Simulation summary

Formula, Space group, System, Method, Density of electronic states g(E) within roughly 0.2 eV on either side of the Fermi level [states/eV per atom]
IrO2 (iridium oxide), P42/mnm, +1.5% biaxial strain in the (110) plane, LDA, 0.510